First-principles data

[HSE06] ordered In0.5Al0.5O in Pbca: net spin moment = 0.00 μ_B/atom
[r²SCAN] Li2(BF4)F in C2/c: net spin moment = 0.00 μ_B/atom
[r²SCAN] CdYCaNaF8 in I-4m2: net spin moment = 0.00 μ_B/atom
[B3LYP] V7ZrY8O32 in I-4 (remark: the magnetic order is undecided): net spin moment = 0.02 μ_B/atom
[r2SCAN+U+rVV10] CuMgP2O7 in P-1: net spin moment = 0.00 μ_B/atom
[vdW-DF-cx] Pd3Te4 in R-3m: net spin moment = 0.00 μ_B/atom
[r2SCAN0] Hf7ZrO16 in P1: net spin moment = 0.00 μ_B/atom
[r2SCAN+rVV10] YSbS3 in P21/c: net spin moment = 0.00 μ_B/atom
[r2SCAN0] ZnMg7Ca24O32 in Fmmm: net spin moment = 0.00 μ_B/atom
[r2SCAN+rVV10] In4HgSe3 in Pmn21: net spin moment = 0.00 μ_B/atom
[optB86b-vdW] SbAs in R3m: net spin moment = 0.00 μ_B/atom
[r²SCAN] HfCl4 in P2/c: net spin moment = 0.00 μ_B/atom
[r²SCAN] MnNi2Te3 in P21/m (remark: the magnetic order is undecided): net spin moment = 0.00 μ_B/atom
[r²SCAN] Rh12Na2Si7 in P-6: net spin moment = 0.00 μ_B/atom
[r²SCAN] Pr2GeS in R-3m (remark: 4f moments left out): net spin moment = 0.00 μ_B/atom
[HSE06] Cu3Ni4MnV16O48 in C2 (remark: the magnetic order is undecided): net spin moment = 0.14 μ_B/atom